Task: estimate the rev-vdW-DF2 result for Re2GaC (P63/mmc) (remark: doubtful: it includes the strain energy of another functional's geometry).
Answer: enthalpy of formation 0.3 eV/atom